Computed values

When Ag3BiTe3 (R-3, rhombohedral) (compare: mixture) is calculated with RPBE, the volume calculated with the RPBE functional is 31.18 Å3/atom and the RPBE enthalpy of formation ΔHf at 0 K is -0.123 eV/atom.
We ran RPBE on YCoGa (Pnma, orthorhombic) (compare: mixture) and found that its volume calculated with the RPBE functional is 18.38 Å3/atom, its RPBE enthalpy of formation ΔHf at 0 K is -0.459 eV/atom and its highest RPBE on-site magnetic moment is 0.00 μB.